Computed values

Sc$_{3}$In$_{3}$GaN$_{7}$ (R3m, No. 160), (0001) in-plane biaxial strain of +2.25%, no out-of-plane cell relaxation | PBEsol | theoretical minimum direct energy gap: 0.901 eV
LiFeN (P6$_{3}$mc, No. 186) | vdW-DF-C09 (remark: doubtful: the gap is so narrow that the bands may be crossed or inverted) | theoretical minimum direct energy gap: 0.547 eV
HfSnS$_{4}$ (P-3m1, No. 164) | GW (G0W0 from LDA) | theoretical minimum direct energy gap: 2.515 eV
β-lithium phosphate (Pmn2$_{1}$, No. 31) | r2SCAN | theoretical minimum direct energy gap: 6.944 eV [lab value: Li3PO4 (γ, Pnma): band gap = 8.0 eV (single crystal)]
In$_{2}$Ga$_{2}$SSe$_{3}$ (P3m1, No. 156), (0001) in-plane biaxial strain of +1.5% | HSE06@PBE | theoretical minimum direct energy gap: 0.946 eV
monoclinic InGaO$_{3}$, (001) in-plane biaxial strain of +1.5% | PBE | theoretical minimum direct energy gap: 1.467 eV [lab value: unstrained InGaO3 (β-Ga2O3 type, C2/m): band gap = 3.3 eV (approximate)]
ordered CdSe$_{0.5}$Te$_{0.5}$ (P3m1, No. 156), (0001) in-plane biaxial strain of -1.5% | HSE06 | theoretical minimum direct energy gap: 0.815 eV
Sr$_{2}$Bi$_{2}$Se$_{5}$ (P-3m1, No. 164) | LDA | theoretical minimum direct energy gap: 0.497 eV